First-principles data

Calculations on orthorhombic Ta2GaAl (Pmmm) (ε_biax = -2.25% in the (001) plane) with SevenNet-0 (machine-learned potential) (remark: doubtful: it relaxed to a cell whose proportions differ from the given one's by over 8%) yield a volume of 16.5 Å³/atom.
With DFT (PBEsol), we obtain for orthorhombic RuPtS4 (Cmmm) (pressurized to 9 GPa) a volume of 16.6 Å³/atom.